First-principles data

Compound	Case	Functional	Remark	Reaction enthalpy at 298 K [eV]
reaction 1/2 [Cu(Me-amd)]2(g) + 5/2 H2O2(g) → Cu(s) + CH3NC(CH3)NCO(g) + 4 H2O(g)	Me-amd: N,N'-dimethylacetamidinate	ωB97M(2) with measured sublimation enthalpies	the same calculation in ωB97M-V missed its lab check	-7.46